Calculated properties

Compound	Space group	Case	Functional	Calculated Eg [eV]
rhombohedral Sc₃GaO₆	R3	using the In₃GaO₆ cell parameters	DFT (LDA)	3.91
hexagonal Ta₃AlC₂	P6₃/mmc	under uniaxial strain of +3% in the [0001] direction	LAK	0.00
cubic dilithium sulfide	-	under biaxial strain of +1.2% in the (110) plane	GW (G₀W₀@LDA)	5.10
trigonal CdZn₂S₃	P3m1	under biaxial strain of -0.8% in the (0001) plane	DFT-PBEsol	1.36